Computed values

Within r²SCAN, an O atom (bonded to 2 Ga and 1 Zn at 1.83 to 1.89 Å) in amorphous In-Ga-Zn oxide (In:Ga:Zn = 1:3:2) (defect-free, quenched sample 4) (remark: such values missed their lab check; a learned potential made the glass) is found to have a quadrupole coupling C_Q of ¹⁷O of 5.20 MHz and a field-gradient asymmetry η of 0.47.